gaseous S2Cl2⁻, doublet, anion of: disulfur dichloride; ωB97X-D3(BJ); minimum Hirshfeld charge on a single Cl atom -0.62 e; max. Hirshfeld charge on one Cl atom -0.23 e; minimum Hirshfeld charge on a single S atom -0.12 e; max. Hirshfeld charge on one S atom -0.03 e; minimum stockholder (Hirshfeld) spin population at an individual Cl atom 0.01; highest Cl Hirshfeld spin population 0.26